Calculated properties

compound  symmetry  system  method  electron affinity (EA) [eV]  experiment
ceria (CeO2)  Fm-3m  (111) surface, 12.5 Å film  TASK  3.92  CeO2 (Fm-3m): electron affinity 4 eV (from conduction band minimum versus vacuum)
Fe2O7PV  -  (010)-oriented film, ~8 Å thick ({11-20} of the parent hexagonal lattice)  DFT-PBEsol  5.03  -